Computed values

formula; space group; case; functional; remark; result
Cr1 O6 Sr2 Ta1; P4/mbm, No. 127; -; PBEsol+U; not the ground state; maximum site-projected spin moment 2.729 μ_B
Ba1 O6 Ru1 Sb1; P312, No. 149; -; DFT (r2SCAN); -; "maximum site-projected spin moment 2.048 μ_B; median optical excitation energy 6.337 eV"
Cu2 I4 Mn1; Fmm2, No. 42; with the lattice vectors of Cu2CoI4; DFT-PBEsol; -; maximum site-projected spin moment 4.080 μ_B
Ruddlesden–Popper Sr3V2O7; I4/mmm, No. 139; at 4.5 GPa; hybrid DFT (HSE06); -; maximum site-projected spin moment 1.053 μ_B
Cr1 In1 Pt2; P4/mmm, No. 123; +2.4% (001) biaxial strain; SCAN; -; maximum site-projected spin moment 3.748 μ_B
trirutile Ta2VO6; -; +1% (100) biaxial strain; hybrid DFT (HSE06); not the ground state; maximum site-projected spin moment 2.557 μ_B
S8 Ta1 V2 W1; Pmm2, No. 25; spins antiparallel between neighbouring (010) planes; HSE06+D3(BJ); -; maximum site-projected spin moment 1.509 μ_B
Ba2 Mn1 O3; P-3m1, No. 164; at 8 GPa; HLE17; -; maximum site-projected spin moment 4.616 μ_B
Nb2Re2Se5Te3; P3m1; -; GAM; doubtful; maximum site-projected spin moment 0.546 μ_B
La1 O6 V2; C2/m, No. 12; +3% (010) biaxial strain; PBEsol+U; -; maximum site-projected spin moment 0.614 μ_B
Co1 Mn1 S3; P21/m, No. 11; -; hybrid DFT (HSE06); -; maximum site-projected spin moment 3.694 μ_B
Cs2 Ge2 Ni1 O6; C2221, No. 20; -; PBE+U; -; maximum site-projected spin moment 1.780 μ_B